Computed values

When rhombohedral RbTaBr₆ (R3̄m) is calculated with PET-MAD-S 1.6 (machine-learned potential), the modulus of rigidity (Hill average) is 3.54 GPa, the modulus of elasticity (Hill average) is 9.66 GPa, the c11 is 13.37 GPa, the c12 is 10.92 GPa, the c13 is 7.88 GPa and the c33 is 29.46 GPa.
When tetragonal Nb₄Sn₄BiSb₃ (I4mm) is calculated with PET-OMat-S (machine-learned potential), the modulus of rigidity (Hill average) is 61.52 GPa, the modulus of elasticity (Hill average) is 153.5 GPa, the c11 is 213.0 GPa, the c12 is 26.74 GPa, the c13 is 53.70 GPa and the c33 is 219.8 GPa.
We ran PET-OMat-S (machine-learned potential) on rhombohedral Mg₄PdAu₂ (R3̄m) and found that its modulus of rigidity (Hill average) is 29.69 GPa, its modulus of elasticity (Hill average) is 77.72 GPa, its c11 is 109.0 GPa, its c12 is 54.64 GPa, its c13 is 43.83 GPa and its c33 is 108.2 GPa.
We ran MACE-MPA-0 (machine-learned potential) on tetragonal Co₄Cu₅ (I4/mmm) and found that its modulus of rigidity (Hill average) is 66.84 GPa, its modulus of elasticity (Hill average) is 175.1 GPa, its c11 is 263.5 GPa, its c12 is 69.14 GPa, its c13 is 127.9 GPa and its c33 is 202.1 GPa.